DFT results

hexagonal Na6PBi (P-6m2), +1.5% biaxial strain in the (0001) plane by GGA-PBEsol => ΔE vs. the undeformed cell 1.593 meV/atom, average in-plane stress (tensile positive) 0.820 GPa
trigonal ordered Mg0.25Zn0.75O (P3m1), +3% biaxial strain in the (0001) plane, other dimensions held by PET-MAD-S 1.6 (machine-learned potential) => ΔE vs. the undeformed cell 20.39 meV/atom, average in-plane stress (tensile positive) 8.680 GPa
zinc-blende Si0.5Ge0.5, -2.25% biaxial strain in the (001) plane by PET-OMAD-S (machine-learned potential) => ΔE vs. the undeformed cell 9.031 meV/atom, average in-plane stress (tensile positive) -3.143 GPa
hexagonal AlB2 (P6/mmm), -4.5% biaxial strain in the (0001) plane by MACE-MPA-0 (machine-learned potential) => ΔE vs. the undeformed cell 65.54 meV/atom, average in-plane stress (tensile positive) -30.76 GPa
orthorhombic SrTiO3 (Imma), -0.5% uniaxial strain along [100] by CHGNet 0.3.0 (machine-learned potential) => ΔE vs. the undeformed cell 0.206 meV/atom, axial stress under uniaxial loading (tensile positive) -1.085 GPa
hexagonal YScO3 (P6_3/mmc), -0.8% uniaxial strain along [1-100] by GGA-PBE => ΔE vs. the undeformed cell 0.520 meV/atom, axial stress under uniaxial loading (tensile positive) -1.376 GPa
monoclinic Ge9SnSi2 (Cm), +4.5% uniaxial strain along [010], other dimensions held by optB88-vdW => ΔE vs. the undeformed cell 16.63 meV/atom, axial stress under uniaxial loading (tensile positive) 4.563 GPa
orthorhombic WTiO4 (Pmn2_1), +2.4% shear strain between [010] and [001] by PET-MAD-S 1.6 (machine-learned potential) => ΔE vs. the undeformed cell 4.879 meV/atom, shear component of the stress tensor 6.042 GPa
WMoS2Te2 (P-6m2), -1% biaxial strain in the (10-10) plane by rev-vdW-DF2 => ΔE vs. the undeformed cell 0.820 meV/atom, average in-plane stress (tensile positive) -0.913 GPa
bcc Fe (Im-3m), +2% biaxial strain in the (001) plane by PET-OMat-S (machine-learned potential) => ΔE vs. the undeformed cell 6.275 meV/atom, average in-plane stress (tensile positive) 4.308 GPa
LiIrGa2 (Fm-3m), +3% biaxial strain in the (001) plane, other dimensions held by SevenNet-0 (machine-learned potential) => ΔE vs. the undeformed cell 18.85 meV/atom, average in-plane stress (tensile positive) 6.684 GPa
tetragonal KLaTi2O6 (P4/mmm), -1.6% biaxial strain in the (001) plane by PET-OMat-S (machine-learned potential) => ΔE vs. the undeformed cell 6.261 meV/atom, average in-plane stress (tensile positive) -5.250 GPa